First-principles data

1. 4H-SiC (space group P6₃mc), Sc dopant on a Si site complexed with a Ti dopant on a Si site (Sc_Si–Ti_Si), polytype 4H, defect charge -1, Si position with 4-fold C coordination at 1.88-1.89 Å: DFT-r2SCAN q_Bader(Si) for one atom 3.4 Å from the defect center 2.74 e, q_Bader(C) for one atom 3.5 Å from the defect center -2.64 e, q_Bader(Si) for one atom 4.0 Å from the defect center 2.73 e, ⟨q_Bader⟩ over 2 Si atoms at 4.1 Å from the defect centre 2.74 e, q_Bader(Si) for one atom 4.6 Å from the defect center 2.75 e
2. bare Si0.5Ge0.5(100), with buckled dimers (p(2×2)), Si atom (bonded to 3 H and N; one of 3 alike) of intact adsorbed trisilylamine, coverage 0.82 per nm²: r2SCAN on r2SCAN+rVV10 geometries (remark: one random arrangement of the alloy; at best metastable, as a reacted form is lower) ground-state q_Bader(Si) 2.68 e, final-state partial charge on Si from Bader analysis, including the charge of the core hole 1.91 e, Bader electrons gained by the adsorbate upon core-hole creation (overestimates the charge transfer) 0.31, spread of initial-state Si 2p3/2 binding-energy shifts over like sites (maximum minus minimum) 0.11 eV